adsorbate-free W(110), surface W atom (bonded to 10 W, and to 2 F of the adsorbate; 0.1 Å above the adsorbate-free surface's top heavy atom; one of 2 alike) beside reacted SF4 (split into S (on W) and 4 × F (on W)), coverage 0.88 per nm²
functional: r2SCAN ΔSCF on r2SCAN+rVV10 geometries
remark: its lab check passed, but had no case like this; other products may be lower
W 4f7/2 binding energy (referenced to the Fermi level, calibrated to one measured line): 31.52 eV
E_B(W 4f7/2) − E_B(substrate W 4f7/2): 0.13 eV
initial-state W 4f7/2 chemical shift referenced to the substrate signal: 0.30 eV
screening component of the substrate-referenced tungsten 4f7/2 binding-energy shift: -0.17 eV